Calculations on Al2PAs in P-4m2, No. 115 with r²SCAN yield a computed largest E_g near the Fermi energy of 1.601 eV and a computed energy gap between occupied and unoccupied states of 1.601 eV.
With PET-OMAD-S (machine-learned potential), we obtain for a (1 1 0) slab of TaAsP in C2/m, No. 12 (film 12.3 angstroms in thickness) a γ_surf of 1.56 J m-2.